compound, space group, functional, result
orthorhombic WO(PO4), "P212121, #19", r2SCAN+U and HSE06, max. longitudinal piezo coefficient e 0.24 C/m2; piezoelectric coefficient d_33 maximized over crystal orientation 2.0 pC/N; largest piezoelectric shear constant d 5.2 pC/N; absolute value of the hydrostatic piezoelectric charge coefficient 0.0 pC/N; highest longitudinal piezoelectric coefficient g 21.6 mV m/N; maximum k_t² 0.4 %
orthorhombic HfGeS4, "Cmc21, #36", r2SCAN+rVV10 and r2SCAN, max. longitudinal piezo coefficient e 0.06 C/m2; piezoelectric coefficient d_33 maximized over crystal orientation 2.0 pC/N; largest piezoelectric shear constant d 4.0 pC/N; absolute value of the hydrostatic piezoelectric charge coefficient 0.4 pC/N; highest longitudinal piezoelectric coefficient g 31.4 mV m/N; maximum k_t² 0.2 %
γ-CuCl, -, r2SCAN, max. longitudinal piezo coefficient e 0.54 C/m2; piezoelectric coefficient d_33 maximized over crystal orientation 20.5 pC/N; largest piezoelectric shear constant d 35.5 pC/N; absolute value of the hydrostatic piezoelectric charge coefficient 0.0 pC/N; highest longitudinal piezoelectric coefficient g 262 mV m/N; maximum k_t² 6.0 %
orthorhombic AgAlSeS, "I212121, #24", r2SCAN, "max. longitudinal piezo coefficient e 0.32 C/m2; absolute value of the hydrostatic piezoelectric charge coefficient 0.0 pC/N; maximum k_t² 1.4 %; maximum e_31,f 0.45 C/m2"